Computed values

[r2SCAN+rVV10] H-Si(110) surface with each top Si atom singly terminated, etch step (*Si)(*SiH)SiF2 + HF(g) → (*SiH)SiF3 + *SiH (HF breaking the Si-Si back bond; once the site has reacted with 1 HF), 1.25 nm² surface cell: out-of-plane dipole change per cell at the transition state (relative to the surface before reaction, positive outwards) = -0.10 e Å, Hirshfeld partial charge on the reacting fluorine in the transition state = -0.06 e, Hirshfeld partial charge on the reacting hydrogen in the transition state = 0.09 e, Δμ_⊥ per cell (initial surface → adsorbed products, outward positive) = -0.16 e Å